Simulation summary

Ce2MgCu2 [No. 127] was studied in r2SCAN, where its atomic volume equals 23 Å^3/atom.
Ag2ZnSiS4 [Pc] (gap: HSE06, wavelength: 589, thickness: 500) was studied in r²SCAN+rVV10 with independent particles and HSE06's gap, where absorption reaches 1 per μm (remark: by direct transitions alone, 0.20 eV above the indirect gap), where its optical absorption edge taken at α = 1 μm⁻¹ equals 3.19 eV.
The (010) surface of Li5Mg2Ag5 [No. 12] was studied in r2SCAN, where its surface energy per unit area equals 0.7 J/m2.
Within r2SCAN, Bi6FeNb3O18 [P1] is found to have a total magnetic moment per atom of 0.0 μB/atom.
Bi2Se2S [No. 166] was studied in r²SCAN+D4, where its modulus of rigidity (G) equals 19 GPa and its Young's modulus equals 48 GPa.
CaZrMn4Si4 [No. 123] was studied in time-dependent r²SCAN, where its main peak position of the TDDFT energy-loss function equals 18.9 eV.
Within r²SCAN+rVV10, K2CeAg2S4 [No. 12] is found to have a modulus of rigidity (G) of 21 GPa and a Young's modulus of 54 GPa.
TiV3Zn2C2 [No. 156] was studied in r2SCAN, where its phonon-limited resistivity at 300 K along the most conductive direction (r2SCAN) equals 69.95 μΩ cm.